Ta₂Nb₂CN₃(112̄0) slab (#164), film thickness 6.1 Å by r2SCAN+SOC (remark: doubtful: it includes the strain energy of another functional's geometry) => surface energy σ 2.52 J/m2
PrSF(100) slab (#129), film thickness 3.9 Å by PBEsol => surface energy σ 0.58 J/m2
strontium aluminum vanadium oxide SrAlVO₅ (#15), neutral point defect v_O (3-fold site), 32-atom supercell by GAM (remark: doubtful) => calculated largest gap near EF 2.711 eV
Ba2TiMnSe6, (10-10) film, about 12 Å thick by HSE06 (remark: not the ground state) => magnetic moment 0.30 Bohr magnetons per atom
intermetallic Sc₄HfAl₂(0001) slab (#166), film thickness 7.3 Å by PBEsol => E_vac − EF 2.84 eV
LiHTe (Pmc21) by SevenNet-0 (machine-learned potential) => enthalpy of formation -0.43 eV/atom
intermetallic Sr₂AuAl (#160) by r²SCAN => N(E) within ~0.4 eV of EF 0.788 states/eV per atom
Y₂Te₃ (diyttrium tritelluride) (#70), (100) surface plane, film thickness 8.6 Å by AM05 (remark: doubtful: it includes the strain energy of another functional's geometry) => surface energy σ 0.68 J/m2
barium hafnium oxide Ba₂HfO₄ (#139) by PBEsol => enthalpy of formation -3.22 eV/atom
Pt2CuAl (P4/mmm) by rev-vdW-DF2 => N(E) within ~0.4 eV of EF 0.214 states/eV per atom
CdZn₂S₂Se(112̄0) slab (#160), film thickness 9.8 Å by PBEsol => electron affinity χ 3.98 eV
intermetallic Zr₅Fe₄Rh (#123) by r²SCAN => magnetic moment 0.19 Bohr magnetons per atom
Rh₄BiP₃S₄ (#146) by WC (remark: doubtful: it includes the strain energy of another functional's geometry) => mixing energy relative to RhBiS and RhPS in the P213 structure 88.39 meV per atom
MoCoGa (F-43m), Re substituting for Mo, 1 in 8 by r²SCAN => lattice constant a 5.577 Å, mean distance between the dopant and its 4 nearest neighbours 2.391 Å, ΔV/V (per-atom volumes) -0.236 %
In₃Ga₃S₂Te₄ (#8), 2D slab, 1 layer thick by r2SCAN+D3(BJ) => E_vac − E_VBM 5.55 eV
ZnWO₄ (zinc tungsten oxide), (001) slab, thickness ≈ 8 Å, indexed as {101} in the underlying tetragonal cell by HSE06 => calculated minimum vertical band gap 3.607 eV
scandium gallium nitride Sc₅GaN₆ (#12) by r²SCAN => minimum nearest-neighbour distance 2.219 Å
Rb2TiF5 (Immm), (010) surface, 9.5 Å film by r²SCAN => E_vac − EF 2.50 eV
Rb2SbF5 (Cmcm), (001) surface, 6.8 Å film by HSE06 => E_vac − E_VBM 5.99 eV
In3Ga3P2As4 (Pm) by optPBE-vdW => enthalpy of formation -0.27 eV/atom
intermetallic TiIrCoAl(110) slab (#99), film thickness 6.4 Å by HSE03 => calculated Eg 0.00 eV
CaPb₃O₂Po₂ (#74) by LDA => calculated Eg 0.96 eV
Co2Ni (I41/amd), (001) surface, 5.2 Å film by PBEsol => E_vac − EF 4.83 eV
intermetallic LaScAgGa (#216) by LDA => N(E) within ~0.2 eV of EF 1.103 states/eV per atom, average band velocity magnitude at EF 1.897 10⁵ m/s
HfTi3Ir2Al16 (I4mm) by PBEsol => N(E) within ~0.4 eV of EF 0.452 states/eV per atom, mixing energy relative to Hf₂IrAl₈ and Ti₂IrAl₈ in the P4/mmm structure 2.051 meV per atom
yttrium scandium indium nitride YSc₃In₂N₆ (#10), point defect C_N (next to 4 In and 2 Sc), on 1 of 12 sublattice sites by RS-DDH => calculated largest gap near EF 0.560 eV, calculated E_gap (HOMO-LUMO) 0.000 eV, total magnetic moment per cell 1 μB, largest atomic spin magnetic moment 0.281 μB
intermetallic Ba₄AgIn (#123) by SOGGA (remark: doubtful: it includes the strain energy of another functional's geometry) => enthalpy of formation -0.19 eV/atom
CaHOF(100) slab (#31), film thickness 10.6 Å by LDA => E_vac − E_VBM 6.10 eV
intermetallic MgLaCu(101̄0) slab (#189), film thickness 19.8 Å by PBEsol => E_vac − EF 2.93 eV
TiMo₃Se₅Te₃ (#1), neutral point defect V_Mo (site 1 of 3), 24-atom supercell by r2SCAN+rVV10 => avg. 1NN radial relaxation around the defect (+ outward, − inward) -0.024 Å, largest displacement magnitude among host-lattice atoms 0.288 Å
SrH₂S₂ (#164), 2D slab, 2-layer slab by LDA => E_vac − E_VBM 5.37 eV
La2Pt3AgSn4 (P-4m2), neutral La vacancy, 30-atom cell by HSE06 => N(E) within ~0.4 eV of EF 0.382 states/eV per atom